Simulation summary

| Crystal | System | Theory | Remark | Result |
|---|---|---|---|---|
| a-In₂O₃ | manganese incorporated on the indium site (MnIn), average over sites | HSE06 hybrid DFT | this method failed its lab check; a learned potential made the glass | (+/0) CTL above the VBM 1.50 eV; (+/0) CTL below the CBM 0.62 eV |
| a-La₂Hf₂O₇ | nitrogen incorporated on the oxygen site (NO), average over sites | r2SCAN meta-GGA | the same calculation in HSE06 failed its lab check; a learned potential made the glass | (+/0) CTL above the VBM 1.33 eV; (0/−) CTL above the VBM 1.44 eV; (+/−) CTL above the VBM 1.38 eV |
| a-SiO₂ | gallium incorporated on the silicon site (GaSi), average over sites | r2SCAN meta-GGA | the same calculation in HSE06 failed its lab check; a learned potential made the glass | (0/−) CTL above the VBM 0.98 eV; (−/2−) CTL above the VBM 7.76 eV |
| a-La₂Si₂O₇ | interstitial carbon atom (Cᵢ), average over sites | HSE06 hybrid DFT | this method failed its lab check; a learned potential made the glass | (4+/3+) CTL above the VBM 3.44 eV; (4+/3+) CTL below the CBM 2.39 eV; (3+/2+) CTL above the VBM 1.32 eV; (3+/2+) CTL below the CBM 4.51 eV; (2+/+) CTL above the VBM 3.65 eV; (2+/+) CTL below the CBM 2.19 eV |